{"compound": "triclinic AgS2O6F2 (silver(II) fluorosulfate)", "space_group": "P-1, #2", "method": "r2SCAN+rVV10", "exfoliation energy [meV/Å²]": 11.3, "exfoliation energy [meV/atom]": 23, "layer ionisation energy [eV]": 7.87, "layer electron affinity [eV]": 7.03}
{"compound": "rhombohedral Mg2P2Se6", "space_group": "R-3, #148", "method": "r2SCAN+rVV10", "exfoliation energy [meV/Å²]": 15.2, "exfoliation energy [meV/atom]": 54, "layer ionisation energy [eV]": 6.26, "layer electron affinity [eV]": 3.80, "layer thickness between outermost nuclei [Å]": 3.43}
{"compound": "tetragonal NiMnSe2", "space_group": "P-4m2, #115", "method": "r2SCAN+rVV10", "exfoliation energy [meV/Å²]": 21.9, "exfoliation energy [meV/atom]": 87, "layer states at Fermi level [per eV per atom]": 0.60, "layer work function [eV]": 4.93}
{"compound": "tetragonal YSnOS2", "space_group": "P4/nmm, #129", "method": "r2SCAN+rVV10", "exfoliation energy [meV/Å²]": 28.3, "exfoliation energy [meV/atom]": 40, "layer states at Fermi level [per eV per atom]": 0.12, "layer work function [eV]": 5.20, "layer thickness between outermost nuclei [Å]": 11.27}
{"compound": "trigonal SnSe2 (stannic selenide)", "space_group": "P-3m1, #164", "method": "r2SCAN+rVV10", "exfoliation energy [meV/Å²]": 16.9, "exfoliation energy [meV/atom]": 71, "layer ionisation energy [eV]": 6.33}
{"compound": "orthorhombic TiBrCl", "space_group": "Pmn2_1, #31", "method": "r2SCAN+U+rVV10", "exfoliation energy [meV/Å²]": 12.3, "exfoliation energy [meV/atom]": 51, "layer ionisation energy [eV]": 5.28, "layer electron affinity [eV]": 3.13}
{"compound": "HfNCl", "space_group": "R-3m", "method": "r2SCAN+rVV10", "exfoliation energy [meV/Å²]": 15.8, "exfoliation energy [meV/atom]": 29, "layer ionisation energy [eV]": 6.96}
{"compound": "orthorhombic Tm2Te5", "space_group": "Cmcm, #63", "method": "r2SCAN+rVV10", "remark": "4f levels left out", "exfoliation energy [meV/Å²]": 23.7, "exfoliation energy [meV/atom]": 32, "layer states at Fermi level [per eV per atom]": 0.15, "layer work function [eV]": 4.85, "layer thickness between outermost nuclei [Å]": 17.75}